Q: What does PBEsol give for ScCu₂InO₄ (P2/m)?
A: The a-axis length is 5.664 Å, the unit-cell edge length b is 3.258 Å, the lattice constant c is 6.009 Å, the ρ_calc is 5.521 g/cm3, the ⟨dNN⟩ is 1.902 Å and the ∠(a, c) of the conventional cell is 107.9 deg.